Computed values

B2NSb (No. 160) was studied in PBE, where its density of states within about 0.2 eV of the Fermi energy equals 0.201 states/eV per atom and its average Fermi velocity equals 4.558 10⁵ m/s.